Computed values

1. Rb2Ce2MgSe6 (C2/m): r²SCAN+rVV10 heat of formation -1.7 eV per atom
2. hexagonal Ta<sub>2</sub>Fe<sub>3</sub>Al (P6<sub>3</sub>/mmc): r2SCAN heat of formation -0.2 eV per atom
3. Ac2(CN2)NCl (Cmmm): r2SCAN heat of formation -1.5 eV per atom
4. monoclinic KNaFeO<sub>3</sub> (C2/c): r²SCAN+U heat of formation -1.6 eV per atom
5. trigonal PbMgMnBr<sub>6</sub> (P-31c): r²SCAN+U+rVV10 heat of formation -1.3 eV per atom
6. monoclinic Zr<sub>2</sub>ON<sub>2</sub> (C2): r2SCAN heat of formation -2.3 eV per atom
7. YPt2GeSi (P4/nmm): r2SCAN heat of formation -1.0 eV per atom
8. orthorhombic Sr<sub>2</sub>Mg<sub>5</sub>Ga<sub>3</sub> (Cmc2<sub>1</sub>): r2SCAN heat of formation -0.3 eV per atom
9. monoclinic NiPt<sub>2</sub> (C2/m): r2SCAN heat of formation -0.1 eV per atom
10. monoclinic C<sub>4</sub>H<sub>10</sub>CuN<sub>2</sub>O<sub>4</sub> (C2/m): r²SCAN+rVV10 heat of formation -0.6 eV per atom
11. monoclinic MnTiVSe<sub>4</sub> (Cm): r2SCAN heat of formation -1.1 eV per atom
12. tetragonal CaRh<sub>2</sub>Zn<sub>2</sub> (P4/mbm): r2SCAN heat of formation -0.4 eV per atom
13. YSbO4 (I41/a): r2SCAN heat of formation -2.6 eV per atom
14. monoclinic KCaTiBr<sub>6</sub> (C2/c): r²SCAN+U+rVV10 heat of formation -1.8 eV per atom
15. Ag2AsO4 (Fddd): r2SCAN heat of formation -0.8 eV per atom
16. Tl5AsSe (P21/m): r²SCAN+rVV10 heat of formation -0.2 eV per atom
17. KNaPaI6 (P-31c): r²SCAN+rVV10 heat of formation -1.3 eV per atom
18. monoclinic Co<sub>4</sub>Ni<sub>2</sub>Ir<sub>3</sub> (C2/m): r2SCAN heat of formation 0.0 eV per atom
19. cubic Nb<sub>2</sub>Mn<sub>21</sub>B<sub>6</sub> (Fm-3m): r2SCAN heat of formation -0.2 eV per atom
20. triclinic NaLi<sub>2</sub>NpBr<sub>8</sub> (P-1): r²SCAN+U heat of formation -1.5 eV per atom
21. hexagonal Ru$_2$HoBa$_3$O$_9$ (P6$_3$/mmc, #194): r2SCAN heat of formation -2.5 eV per atom
22. trigonal Cs<sub>3</sub>CaHg<sub>2</sub>Cl<sub>9</sub> (P-3m1): r²SCAN+rVV10 heat of formation -1.9 eV per atom
23. monoclinic PdCu<sub>3</sub>Zn<sub>6</sub> (P2<sub>1</sub>/m): r2SCAN heat of formation -0.2 eV per atom
24. monoclinic SrLaFe<sub>2</sub>O<sub>6</sub> (P2<sub>1</sub>/m): r²SCAN+U heat of formation -2.5 eV per atom